transition-state theory on rev-vdW-DF2//r2SCAN+rVV10 gives tricarbonyl(1,3-cyclohexadiene)ruthenium adsorbed on a full inhibitor layer of 3-hexyne (bound by hexyne → C6H9* + ½ H2; 2.7 per nm²), less one molecule per cell, on Cu(111) (clean surface) (1.48 nm² cell, gas at 10 Pa) (remark: not checked against measurements; the inhibitors move aside, over an unknown barrier; with estimated vibrations) a log10 of the equilibrium fractional coverage by the intact molecule, ignoring reactions (250 °C) of -8.2.